First-principles data

| crystal | symmetry | case | theory | remark | result |
|---|---|---|---|---|---|
| near-interface P–H complex (P on the Si site) in SiO2/Si(001) | - | at a depth of 7.8 Å in the Si from interface 1 | DFT (r2SCAN) | one site in one model; the passivant doesn't stay bonded at the defect; this method missed its lab check | Si–H separation at charge state 0 1.622 Å; ω_e of the Si-H stretch, charge state 0 1355 1/cm; harmonic Si–D stretching frequency, charge state 0 975 1/cm; Si-D local vibrational mode (LVM) frequency with anharmonic correction, charge state 0 909 1/cm |
| monoclinic (P21/c) HfO2 with Sc on 3.12% of the cation sites and P on 3.12% of the cation sites | - | stress-free, one quasi-random Hf30ScPO64 cell | r2SCAN+rVV10 | - | monoclinic β angle 99.1 degrees; volume/cation 34.54 Å^3 |
| amorphous indium gallium zinc oxide with an atomic ratio of In:Ga:Zn = 3:1:1 | - | O atom (neighbours Ga at 1.86 Å (which has 4 O), Ga at 2.09 Å (4 O), In at 2.17 Å (6 O), In at 2.33 Å (6 O); 2.36 Å from the defect) at an O vacancy (charge 0; the missing O was bonded to 1 In and 2 Ga; nearest metals In at 1.5 Å, Ga at 1.6 Å, Ga at 2.4 Å, Zn at 2.7 Å and In at 3.4 Å) | DFT (r2SCAN) | such values missed their lab check; a learned potential made the glass | C_Q(¹⁷O) -2.16 MHz; asymmetry η_Q of the quadrupole coupling tensor 0.51 |
| Mo3Si (trimolybdenum silicide) | Pm-3n | K solute, chemical potentials bounded by the elemental phases or spontaneous vacancy formation, competing compounds not considered | optB86b-vdW on r2SCAN geometries | the same calculation in r2SCAN missed its lab check | equilibrium E_a for Mo-vacancy-assisted diffusion from the ground-state site, Mo-rich 4.09 eV; equilibrium E_a for Mo-vacancy-assisted diffusion from the ground-state site, Si-rich 3.68 eV |